Relaxed structures from a DFT study of interstitial O near the interface of orthorhombic Hf0.5Zr0.5O2(100) on amorphous SiO2

They can include metastable forms and reference structures, such as a clean host or a free molecule. Learned potentials proposed many of the starting structures, and made any amorphous part.

A periodic cell (Hf25O175Si37Zr25, charge +1, net moment 1 μB), relaxed in HSE06:
262
Lattice="11.3069 0 0 0.0483 11.343 0 0 0 25.8547" pbc="T T T"
O 9.68 7.981 0.016
O 2.831 5.982 0.061
O 11.203 10.233 0.051
O 6.754 1.067 0.175
O 4.725 7.766 0.25
O 9.317 1.895 0.304
O 0.347 6.772 0.273
O 7.165 8.82 0.288
O 4.891 4.184 0.414
O 2.453 10.861 0.362
Zr 2.415 1.832 0.984
Zr 9.099 4.124 0.96
Hf 1.059 4.958 0.971
Zr 11.308 8.567 1.202
Zr 4.608 5.91 1.259
Zr 6.862 10.72 1.3
Hf 10.474 0.59 1.437
Hf 5.898 2.808 1.355
Hf 8.21 7.402 1.4
Hf 3.643 9.523 1.383
O 8.803 10.73 1.731
O 4.25 1.605 1.811
O 1.937 8.444 1.763
O 10.899 3.715 1.859
O 6.537 6.243 1.852
O 7.678 3.335 2.424
O 0.947 1.074 2.469
O 2.002 3.404 2.457
O 5.371 10.122 2.495
O 3.18 5.594 2.597
O 8.85 5.625 2.586
O 9.907 7.927 2.556
O 6.496 1.042 2.738
O 11.041 10.218 2.686
O 4.163 7.948 2.757
O 0.69 6.183 2.898
O 5.287 4.032 3.011
O 7.502 8.681 2.983
O 3.047 10.733 3.026
O 9.801 1.619 3.096
Zr 0.25 2.847 3.633
Zr 2.408 7.312 3.628
Zr 4.674 0.566 3.694
Zr 7.038 5.116 3.652
Zr 9.274 9.684 3.73
Hf 7.971 1.822 4.018
Hf 3.425 4.084 4.001
Hf 10.286 6.304 4.015
Hf 5.688 8.58 4.034
Hf 1.247 10.888 4.003
O 3.511 2 4.466
O 10.348 4.251 4.509
O 5.849 6.532 4.494
O 1.274 8.796 4.466
O 8.107 11.105 4.521
O 0.511 1.28 5.027
O 7.3 3.561 5.043
O 2.761 5.816 5.084
O 9.577 8.091 5.054
O 5.068 10.348 5.057
O 1.683 3.549 5.225
O 8.482 5.82 5.225
O 6.17 1.294 5.301
O 3.974 8.07 5.314
O 10.745 10.366 5.26
O 9.181 2.024 5.734
O 4.681 4.263 5.696
O 0.211 6.54 5.68
O 6.988 8.829 5.691
O 2.491 11.09 5.698
Zr 2.304 1.799 6.295
Zr 9.101 4.077 6.302
Zr 4.574 6.331 6.305
Zr 0.077 8.62 6.276
Zr 6.862 10.896 6.303
Hf 10.367 0.622 6.611
Hf 1.347 5.13 6.65
Hf 8.124 7.413 6.611
Hf 3.652 9.676 6.631
Hf 5.844 2.884 6.658
O 6.421 6.242 7.117
O 1.914 8.579 7.129
O 4.127 1.747 7.198
O 10.942 3.99 7.153
O 8.683 10.832 7.17
O 0.831 1.114 7.579
O 9.903 7.94 7.633
O 7.619 3.424 7.684
O 3.126 5.655 7.677
O 5.414 10.227 7.66
O 11.028 10.207 7.82
O 6.524 1.145 7.93
O 1.975 3.382 7.926
O 8.758 5.685 7.854
O 4.258 7.976 7.889
O 0.746 6.275 8.319
O 7.527 8.564 8.321
O 9.785 1.754 8.364
O 5.23 3.972 8.384
O 3.072 10.829 8.373
Zr 0.171 2.874 8.95
Zr 6.928 5.202 8.918
Zr 2.49 7.433 8.891
Zr 9.227 9.715 8.89
Zr 4.758 0.62 8.959
Hf 1.221 10.801 9.148
Hf 10.21 6.402 9.19
Hf 7.961 1.892 9.309
Hf 3.399 4.056 9.334
Hf 5.706 8.692 9.295
O 5.728 6.616 9.697
O 1.198 8.754 9.658
O 10.331 4.357 9.795
O 8.319 11.25 9.956
O 0.669 1.209 10.08
O 3.616 1.988 10.07
O 2.711 5.836 10.24
O 9.584 8.138 10.24
O 5.16 10.447 10.246
O 7.3 3.646 10.333
O 8.41 5.933 10.431
O 10.723 10.366 10.365
O 6.208 1.38 10.544
O 1.619 3.535 10.608
O 3.886 8.199 10.551
O 7.028 8.933 10.937
O 9.243 2.194 11.021
O 4.661 4.369 10.969
O 11.306 6.544 11.012
O 2.257 10.834 11.108
Zr 2.17 1.526 11.517
Zr 9.032 4.242 11.487
Zr 4.455 6.426 11.454
Zr 0.106 8.651 11.46
Hf 9.969 0.397 11.66
Zr 6.722 10.915 11.698
Hf 1.227 5.255 11.842
Hf 5.759 2.928 11.907
Hf 8.212 7.522 11.854
O 6.357 6.392 12.206
O 1.797 8.243 12.293
Hf 3.327 9.509 12.349
O 10.859 3.98 12.487
O 0.254 1.467 12.593
O 8.428 11.165 12.59
O 7.475 3.513 12.817
O 2.994 5.826 12.807
O 9.876 8.122 12.91
O 10.909 10.288 12.947
O 3.415 0.91 12.99
O 6.011 1.229 13.053
O 8.674 5.712 13.063
O 5.156 10.357 13.113
O 4.592 7.766 13.195
O 1.884 3.25 13.256
Si 0.27 2.861 13.392
O 4.494 3.381 13.453
O 7.277 8.343 13.494
Si 6.091 7.298 13.594
Si 4.769 0.48 13.79
O 0.803 5.818 13.766
Si 10.311 9.233 14.042
O 7.552 3.694 14.221
O 2.682 9.843 14.206
Si 3.179 3.498 14.341
Si 2.277 6.114 14.311
Si 7.877 5.328 14.436
O 6.5 6.181 14.724
O 11.029 2.691 14.848
O 0.291 8.701 14.835
O 2.935 4.881 15.127
O 2.511 7.42 15.204
Si 1.854 8.906 15.209
O 9.195 9.553 15.167
O 4.805 0.691 15.409
O 2.935 2.374 15.476
O 8.79 5.367 15.729
O 0.491 0.352 16.001
Si 11.119 1.795 16.186
Si 4.181 1.872 16.369
O 5.153 3.178 16.541
O 9.584 1.567 16.619
Si 9.255 9.077 16.73
O 1.77 9.525 16.722
O 9.721 7.534 16.809
Si 9.574 5.954 16.999
O 10.938 5.112 17.185
Si 0.62 10.565 17.178
O 0.617 2.684 17.26
O 7.593 3.112 17.341
O 10.449 9.925 17.422
O 7.804 9.261 17.476
Si 6.13 3.618 17.757
O 3.749 1.453 17.881
Si 8.78 2.183 17.871
Si 11.184 3.817 18.136
O 6.232 5.195 18.15
O 8.802 5.637 18.363
O 0.974 11.315 18.571
O 8.142 0.971 18.706
O 9.836 3.096 18.703
Si 7.087 8.986 18.93
O 5.617 2.818 19.065
Si 7.4 5.866 19.088
O 5.469 9.118 19.201
Si 4.311 1.912 19.349
O 0.817 4.24 19.35
O 7.315 7.446 19.306
O 1.316 6.871 19.684
Si 8.494 0.098 20.011
O 7.789 10.017 19.962
Si 0.357 10.923 20.014
O 10.111 11.232 20.114
O 4.753 0.597 20.154
O 0.569 9.342 20.16
O 3.345 2.716 20.393
Si 1.173 5.406 20.364
O 3.097 8.699 20.444
O 7.459 5.139 20.518
Si 1.571 8.186 20.599
Si 4.7 8.825 20.615
O 2.588 5.103 21.055
O 1.015 0.419 21.181
O 8.054 0.959 21.282
O 5.072 4.431 21.288
O 5.244 7.488 21.359
Si 3.575 3.92 21.481
O 0.051 5.503 21.539
Si 4.712 0.205 21.724
O 5.04 9.97 21.708
Si 6.581 4.659 21.77
O 1.125 7.811 22.129
O 7.209 3.29 22.323
O 3.295 0.481 22.395
Si 7.273 1.691 22.449
Si 1.717 0.648 22.591
O 5.798 1.051 22.564
Si 0.382 6.499 22.768
O 6.512 5.82 22.91
Si 5.457 7.045 22.893
O 3.394 3.62 23.073
O 1.386 2.109 23.206
O 4.04 6.606 23.545
O 1.534 5.865 23.718
O 10.384 6.729 23.677
O 1.28 10.892 23.695
O 8.12 1.416 23.806
O 6.019 8.264 23.814
Si 2.506 2.822 24.17
Si 2.723 6.656 24.459
O 2.312 8.244 24.814
O 3.309 1.718 25.018
Si 7.944 1.91 25.302
Si 10.177 6.436 25.274
Si 5.757 8.728 25.32
Si 1.144 11.073 25.276
O 1.868 3.551 25.537
O 10.665 4.791 25.552
O 7.437 3.406 25.659
O 0.602 1.192 25.807
O 8.632 5.896 25.832
O 5.163 10.175 25.758

A periodic cell (Hf50O349Si74Zr50), relaxed in HSE06:
523
Lattice="11.3553 11.343 0 -11.2586 11.343 0 0 0 25.8547" pbc="T T T"
O -1.618 7.984 0.018
O -0.097 10.257 0.041
O -1.564 19.326 0.028
O -0.044 21.589 0.064
O 2.878 6.005 0.167
O -6.34 7.652 0.242
O 4.945 7.657 0.248
O -4.506 12.41 0.172
O 6.796 12.408 0.186
O 2.939 17.354 0.156
O 0.343 6.779 0.326
O 7.266 8.849 0.273
O -4.033 8.852 0.261
O -1.936 13.235 0.29
O 9.364 13.23 0.296
O 0.405 18.128 0.32
O -8.845 10.931 0.401
O 2.454 10.932 0.385
O -6.352 15.484 0.403
O 4.952 15.481 0.415
Zr -2.191 4.123 0.96
Hf 1.092 4.972 0.96
Zr -8.845 13.175 0.966
Zr 2.465 13.176 0.964
Zr -2.134 15.467 0.955
Hf 1.154 16.323 0.963
Hf -7.738 9.306 1.083
Hf 3.555 9.308 1.087
Zr -0.009 8.596 1.196
Zr 0.041 19.93 1.217
Zr 4.647 5.842 1.301
Zr -4.468 10.695 1.285
Zr 6.838 10.693 1.296
Zr 4.698 17.189 1.303
Hf -3.079 7.398 1.406
Hf -0.789 11.943 1.435
Hf 10.513 11.941 1.446
Hf -5.343 14.128 1.358
Hf 5.961 14.127 1.372
Hf -3.028 18.738 1.409
O -2.51 10.746 1.748
O -0.397 3.708 1.849
O 8.794 10.746 1.76
O -7.014 12.964 1.791
O 4.293 12.958 1.795
O -0.339 15.059 1.847
O -4.716 6.205 1.88
O 1.855 8.458 1.902
O -4.67 17.551 1.874
O 1.914 19.806 1.898
O 2.015 3.405 2.446
O -5.981 10.089 2.413
O 5.327 10.088 2.421
O -3.569 14.67 2.425
O 7.736 14.669 2.439
O 0.932 1.089 2.465
O 0.984 12.431 2.459
O 2.067 14.746 2.452
O -2.419 5.611 2.59
O -1.396 7.929 2.56
O -2.372 16.954 2.592
O -1.352 19.271 2.572
O 3.206 5.585 2.66
O -7.149 7.914 2.669
O 4.152 7.921 2.673
O -0.274 10.229 2.685
O -4.779 12.367 2.737
O 3.245 16.927 2.652
O -0.229 21.572 2.702
O 6.525 12.366 2.757
O 0.707 6.142 2.938
O 0.754 17.501 2.936
O -3.816 8.69 2.964
O 7.492 8.69 2.969
O -8.285 10.743 3.038
O 3.021 10.738 3.021
O -5.964 15.39 2.997
O 5.342 15.392 3.008
O -1.513 1.629 3.11
O -1.46 12.974 3.097
Zr 0.254 2.847 3.622
Zr 2.42 7.323 3.621
Zr -6.656 11.857 3.62
Zr 4.645 11.851 3.624
Zr 0.307 14.191 3.617
Zr 2.471 18.67 3.623
Zr -4.248 5.117 3.657
Zr -2.036 9.693 3.72
Zr 9.268 9.692 3.734
Zr -4.201 16.459 3.651
Hf 3.428 4.076 4.016
Hf -1.002 6.298 4.016
Hf -5.653 8.59 3.969
Hf 5.655 8.59 3.97
Hf -10.046 10.878 3.989
Hf 1.262 10.877 3.98
Hf -3.304 13.156 4.011
Hf 8.001 13.156 4.029
Hf 3.478 15.422 4.019
Hf -0.952 17.642 4.022
O -0.96 4.245 4.525
O -5.47 6.536 4.48
O 5.84 6.535 4.477
O 1.266 8.797 4.508
O -3.199 11.105 4.522
O 8.114 11.106 4.539
O -7.745 13.334 4.469
O 3.567 13.336 4.468
O -0.905 15.59 4.519
O 1.311 20.138 4.514
O 0.514 1.28 5.028
O -6.238 10.342 5.029
O 5.073 10.343 5.032
O 0.569 12.622 5.023
O -3.955 14.899 5.045
O 2.757 5.814 5.12
O -1.73 8.093 5.051
O 7.351 14.903 5.063
O 2.809 17.158 5.118
O -1.682 19.435 5.063
O 1.683 3.549 5.229
O -2.829 5.825 5.221
O 1.736 14.891 5.234
O -2.778 17.164 5.227
O -7.352 8.078 5.271
O 3.959 8.076 5.271
O -0.581 10.373 5.259
O -5.07 12.635 5.318
O 6.252 12.634 5.35
O -0.535 21.716 5.282
O 0.195 6.536 5.708
O -4.333 8.825 5.665
O 6.978 8.825 5.668
O -8.824 11.093 5.717
O 2.492 11.094 5.704
O -2.073 13.37 5.732
O -6.565 15.611 5.699
O 4.741 15.608 5.714
O 0.245 17.879 5.714
O 9.229 13.373 5.758
Zr -2.199 4.083 6.3
Zr 4.578 6.342 6.28
Zr 0.079 8.63 6.264
Zr -4.449 10.891 6.278
Zr 6.861 10.885 6.293
Zr -8.955 13.14 6.283
Zr 2.363 13.142 6.283
Zr -2.146 15.419 6.293
Zr 4.624 17.684 6.286
Zr 0.125 19.97 6.278
Hf 1.359 5.136 6.65
Hf -3.185 7.427 6.588
Hf -7.657 9.678 6.614
Hf 3.656 9.68 6.612
Hf -0.882 11.975 6.593
Hf 10.411 11.972 6.615
Hf -5.403 14.22 6.647
Hf -3.135 18.768 6.596
Hf 5.908 14.223 6.668
Hf 1.413 16.478 6.658
O -4.881 6.246 7.113
O 1.925 8.575 7.13
O -4.835 17.591 7.112
O 1.968 19.925 7.146
O -0.362 3.991 7.169
O -2.624 10.842 7.161
O 8.676 10.85 7.193
O -7.131 13.1 7.199
O 4.183 13.099 7.194
O -0.312 15.336 7.163
O 0.821 1.133 7.589
O -1.412 7.958 7.632
O -5.902 10.238 7.647
O 0.886 12.473 7.585
O -1.365 19.3 7.647
O 3.143 5.662 7.688
O 5.408 10.243 7.651
O -3.634 14.774 7.685
O 7.675 14.783 7.721
O 3.191 17.01 7.691
O -2.535 5.695 7.838
O -0.266 10.22 7.813
O -0.232 21.561 7.837
O 1.983 3.392 7.927
O -7.042 7.986 7.871
O 4.274 7.985 7.87
O -4.736 12.496 7.939
O 2.032 14.744 7.941
O -2.496 17.037 7.855
O 6.569 12.511 7.992
O 0.758 6.283 8.329
O -3.785 8.578 8.316
O 7.525 8.588 8.313
O 0.805 17.627 8.336
O -1.532 1.766 8.424
O -8.238 10.839 8.372
O 3.076 10.828 8.368
O -1.471 13.105 8.367
O -6.018 15.321 8.391
O 5.294 15.315 8.418
Zr 0.176 2.886 8.944
Zr -4.365 5.224 8.91
Zr 2.5 7.45 8.874
Zr -2.077 9.739 8.867
Zr 9.223 9.738 8.895
Zr -6.506 11.977 8.945
Zr 0.224 14.232 8.947
Zr -4.328 16.558 8.905
Zr 2.546 18.779 8.885
Zr 4.794 11.988 8.964
Hf -10.086 10.816 9.15
Hf 1.226 10.831 9.137
Hf -1.095 6.426 9.172
Hf -1.046 17.761 9.184
Hf 3.407 4.076 9.32
Hf -5.604 8.703 9.281
Hf 5.713 8.718 9.284
Hf -3.297 13.254 9.297
Hf 3.473 15.384 9.35
Hf 7.983 13.274 9.358
O -5.601 6.615 9.682
O 5.738 6.638 9.697
O 1.218 8.781 9.651
O 1.257 20.112 9.666
O -0.986 4.365 9.817
O -0.924 15.715 9.802
O -2.997 11.267 9.943
O 8.319 11.288 9.993
O 3.592 13.319 9.996
O 0.668 1.225 10.092
O 0.693 12.564 10.096
O -7.646 13.346 10.063
O 2.722 5.859 10.242
O -1.704 8.166 10.223
O -6.149 10.458 10.238
O 5.185 10.48 10.241
O -1.667 19.497 10.242
O -0.582 10.386 10.349
O -3.957 15.009 10.338
O 2.781 17.173 10.254
O -2.888 5.979 10.393
O 7.359 15.057 10.409
O -2.845 17.296 10.431
O -0.537 21.727 10.378
O -7.419 8.2 10.548
O 3.9 8.224 10.544
O -5.053 12.744 10.545
O 1.621 3.557 10.607
O 6.254 12.806 10.642
O 1.659 14.89 10.627
O -4.288 8.954 10.937
O 7.042 8.968 10.928
O 0.006 6.569 11.004
O -2.019 13.559 11.025
O -6.595 15.728 10.974
O 4.716 15.658 11.045
O 0.057 17.903 11.012
O -2.134 2.224 11.14
O -9.037 10.852 11.112
O 2.275 10.861 11.117
Zr 4.465 6.444 11.444
Zr 0.123 8.679 11.438
Zr 4.509 17.754 11.445
Zr -2.257 4.289 11.486
Zr -9.082 12.894 11.511
Zr 2.225 12.905 11.51
Zr -2.221 15.605 11.485
Zr 0.162 20.008 11.456
Hf -1.261 11.771 11.642
Zr -4.569 10.944 11.673
Zr 6.733 10.97 11.695
Hf 10.012 11.756 11.68
Hf 1.237 5.282 11.832
Hf -3.068 7.564 11.826
Hf 1.283 16.616 11.849
Hf -3.043 18.893 11.842
Hf -5.491 14.292 11.906
O -4.916 6.389 12.149
Hf 5.962 14.407 12.111
O 6.364 6.413 12.206
O 1.809 8.26 12.288
Hf -7.962 9.513 12.313
Hf 3.338 9.521 12.33
O 1.854 19.602 12.295
O -0.429 4.002 12.486
O -0.402 15.35 12.511
O 0.261 1.486 12.606
O -2.852 11.162 12.563
O 8.434 11.164 12.619
O 0.315 12.847 12.603
O 3.007 5.85 12.806
O -3.779 14.883 12.825
O 3.048 17.181 12.825
O -1.42 8.206 12.875
O -0.345 10.346 12.93
O -1.374 19.479 12.908
O -2.517 5.819 12.981
O -7.822 12.3 12.979
O 3.5 12.36 12.978
O -0.348 21.65 12.959
O -6.146 10.372 13.092
O 5.151 10.425 13.086
O -5.225 12.586 13.053
O 6.118 12.636 13.141
O -2.577 17.083 13.064
O -6.686 7.744 13.177
O 4.604 7.799 13.189
O 7.512 15.173 13.229
O 1.898 3.272 13.256
O 1.941 14.643 13.263
Si 0.283 2.885 13.393
Si 0.331 14.234 13.409
O -4.014 8.304 13.515
O 7.282 8.372 13.487
O -6.744 14.753 13.468
Si -5.194 7.254 13.561
Si 6.1 7.323 13.589
O 4.581 14.787 13.567
O 0.811 5.846 13.76
Si -6.478 11.837 13.773
Si 4.825 11.88 13.787
O 0.848 17.207 13.77
Si -0.981 9.304 14.011
Si -0.943 20.584 14.043
Si -3.482 5.177 14.14
O -8.604 9.867 14.179
O 2.691 9.876 14.19
O -3.697 15.069 14.229
Si 3.19 3.523 14.341
Si 2.284 6.14 14.303
Si 2.321 17.489 14.319
Si 3.214 14.876 14.376
Si -3.368 16.702 14.437
O -4.807 6.043 14.607
O -4.746 17.557 14.727
O 0.289 8.745 14.819
O 0.353 20.07 14.835
O -0.267 2.738 14.853
O -0.194 14.054 14.875
O 2.938 4.907 15.127
O -2.114 9.634 15.117
O 2.511 7.453 15.192
Si 1.857 8.941 15.189
O 9.198 9.523 15.178
O 2.945 16.254 15.164
O 2.574 18.8 15.204
Si 1.92 20.289 15.189
O -6.452 12.046 15.394
O 4.799 12.033 15.414
O -2.603 5.019 15.482
O -8.322 13.741 15.476
O 2.918 13.725 15.477
O -2.455 16.747 15.732
O -10.782 11.748 15.983
O 0.437 11.659 15.983
Si -0.206 1.842 16.192
Si -0.154 13.138 16.203
O -1.814 7.395 16.447
Si -7.077 13.22 16.359
Si 4.151 13.197 16.372
O -6.109 14.528 16.545
O 5.12 14.503 16.54
Si -2.11 8.984 16.617
O -1.7 12.947 16.616
O 9.604 12.951 16.601
Si -1.907 5.81 16.724
O -9.518 9.589 16.695
O 1.766 9.553 16.707
Si -1.978 20.413 16.745
O -1.488 18.876 16.859
Si -1.67 17.294 17.021
O -0.502 5.08 17.062
Si 0.541 10.514 17.151
O -0.323 16.428 17.22
Si 0.677 21.958 17.156
O 0.568 2.722 17.298
O 0.647 14.003 17.307
O 7.558 14.417 17.318
O -3.53 9.187 17.423
O -0.871 9.719 17.38
O -3.676 14.463 17.368
O -0.794 21.299 17.404
O 7.827 9.237 17.493
Si 6.1 14.924 17.755
Si -5.143 14.964 17.771
O -7.508 12.778 17.865
O 3.717 12.771 17.88
Si -2.493 13.527 17.888
Si 8.775 13.532 17.855
Si -0.219 3.872 18.118
O -2.687 5.596 18.104
Si -0.086 15.142 18.19
O -5.041 16.538 18.171
O 6.145 16.497 18.16
O -2.467 16.965 18.368
O -10.334 11.398 18.534
O 0.829 11.354 18.509
O -1.558 3.136 18.691
O -3.115 12.289 18.698
O 8.174 12.303 18.695
O -1.441 14.421 18.743
Si -4.238 8.94 18.89
Si 7.105 8.969 18.949
Si -3.977 5.829 19.008
O 5.623 14.086 19.049
O -5.658 14.145 19.064
Si -3.861 17.196 19.107
O -5.851 9.075 19.183
O 5.49 9.099 19.226
O 0.66 4.367 19.347
O -4.007 7.402 19.28
O 7.334 7.433 19.334
Si -6.96 13.231 19.341
Si 4.303 13.208 19.347
O 0.809 15.58 19.434
O 1.308 6.915 19.707
O 1.329 18.199 19.694
O -3.525 9.976 19.906
O 7.813 10.007 19.968
Si 0.329 10.952 19.993
Si -2.793 11.407 20.005
Si 8.55 11.44 20.002
O 0.631 20.702 19.982
Si 0.414 22.287 19.965
O 0.604 9.383 20.057
O 10.121 11.254 20.079
O -6.508 11.923 20.149
O 4.736 11.882 20.134
O -1.228 11.206 20.169
O -3.829 5.095 20.431
Si 1.17 5.455 20.388
O -8.225 8.689 20.407
O -7.944 14.027 20.37
O 3.367 14.031 20.398
Si 1.255 16.751 20.419
O 3.114 8.725 20.455
O -3.804 16.461 20.529
Si 1.588 19.558 20.542
Si 1.575 8.245 20.591
Si -6.623 8.794 20.604
Si 4.717 8.814 20.645
O 2.631 5.099 20.937
O 2.732 16.47 20.974
O 1.071 11.78 21.146
O -10.244 11.714 21.178
O -3.268 12.249 21.273
O 8.119 12.285 21.284
O -6.185 15.707 21.264
O 5.167 15.687 21.25
Si 3.56 3.904 21.442
O -6.094 7.461 21.36
O 5.232 7.467 21.386
Si 3.65 15.254 21.458
O 0.188 5.546 21.675
O -6.272 9.947 21.686
O 5.078 9.966 21.728
Si -6.559 11.522 21.72
Si 4.752 11.535 21.718
Si 6.667 15.982 21.718
O 0.265 16.852 21.698
Si -4.693 15.966 21.773
O 1.059 7.964 22.105
O 1.066 19.307 22.06
O -4.049 14.598 22.312
O 7.33 14.635 22.289
O -7.976 11.802 22.381
O 3.338 11.803 22.393
Si 7.33 13.037 22.435
O 5.834 12.438 22.503
Si -4.009 13.001 22.455
Si -9.551 11.971 22.592
Si 1.761 12.004 22.575
O -5.488 12.374 22.575
O -4.779 5.8 22.845
Si 0.451 6.644 22.843
Si 0.504 17.988 22.835
Si -5.821 7.042 22.902
Si 5.467 7.037 22.932
O -4.786 17.109 22.917
O 3.332 3.652 23.03
O 3.43 15.003 23.048
O 1.371 2.1 23.177
O 1.446 13.476 23.17
O 4.079 6.717 23.669
O -0.907 6.774 23.698
O -10.034 10.891 23.707
O 1.256 10.923 23.682
O 4.165 18.037 23.667
O -0.85 18.118 23.698
O -5.126 8.245 23.758
O 6.178 8.234 23.779
O -3.148 12.734 23.802
O 8.139 12.745 23.808
O 1.613 6.24 23.87
O 1.684 17.619 23.853
Si 2.482 2.835 24.145
Si 2.558 14.191 24.15
Si 2.822 6.961 24.688
Si 2.902 18.309 24.676
O -7.964 13.077 24.982
O 3.355 13.079 24.987
O 2.656 8.483 25.197
O 2.747 19.832 25.184
Si -1.114 6.443 25.286
Si -5.416 8.685 25.267
Si 5.882 8.686 25.281
Si -10.15 11.085 25.289
Si 1.153 11.097 25.268
Si -3.314 13.248 25.298
Si 7.984 13.247 25.307
Si -1.055 17.789 25.287
O 1.856 3.573 25.502
O -0.624 4.799 25.542
O 1.923 14.924 25.506
O -0.563 16.148 25.542
O -6.084 10.108 25.658
O 5.215 10.109 25.667
O -3.803 14.748 25.651
O 7.495 14.747 25.664
O 0.593 1.206 25.798
O -2.66 5.897 25.836
O 0.644 12.56 25.791
O -2.603 17.24 25.836
